Simulation summary

Q: What does r²SCAN+rVV10 give for HNMe2 adsorbed on bare cubic TaN(100), distorted (coverage 0.65 per nm², intact) (remark: the thin slab distorts; the surface is metastable, as it has a lower form)?
A: The min. d(N–Ta), adsorbate N to surface Ta is 2.34 Å, the largest Δd(C-N) on adsorption is 0.023 Å and the largest Δd(N-H) on adsorption is 0.010 Å.